Computed values

formula  system  theory  remark  result
reaction Ru(CH3)Cp(CO)2* → Ru(CH3)Cp(CO)* + CO* on Ru(0001) precovered with 10.1 H per nm²  1.59 nm² cell  harmonic transition-state theory on rev-vdW-DF2  this method missed its lab check on clean surfaces' barriers; the search may have missed a lower arrangement of the layer; may be too fast, as any rise to the separated fragments isn't counted  log10 of the forward rate constant in s⁻¹ (200 °C) 10.4; log10 of the forward rate constant in s⁻¹ (300 °C) 10.9; log10 of the forward rate constant in s⁻¹ (400 °C) 11.3; log10 of the reaction probability per collision from the gas (300 °C, if the layer doesn't block it) 0.0
reaction Ir(hfac)(CO)2* → Ir(CO)2* + hfac* on Ir(211) precovered with 7.7 O per nm²  1.82 nm² cell, hfac: hexafluoroacetylacetonate  harmonic transition-state theory on optB88-vdW//rev-vdW-DF2  the same calculation in rev-vdW-DF2 missed its lab check on clean surfaces' barriers; may be too fast, as any rise to the separated fragments isn't counted  log10 of the forward rate constant in s⁻¹ (200 °C) 3.0; log10 of the forward rate constant in s⁻¹ (300 °C) 4.9; log10 of the forward rate constant in s⁻¹ (400 °C) 6.2; log10 of the reaction probability per collision from the gas (300 °C, if the layer doesn't block it) -0.4
reaction Rh(EtCp)(cod)* → Rh(cod)* + (EtCp)* on Rh(211) precovered with 7.3 CO per nm²  1.78 nm² cell, cod: 1,5-cyclooctadiene  harmonic transition-state theory on RPBE//rev-vdW-DF2  may be too fast, as any rise to the separated fragments isn't counted; the reactant is unbound in this method, so this means little  log10 of the forward rate constant in s⁻¹ (200 °C) 5.2; log10 of the forward rate constant in s⁻¹ (300 °C) 6.5; log10 of the forward rate constant in s⁻¹ (400 °C) 7.5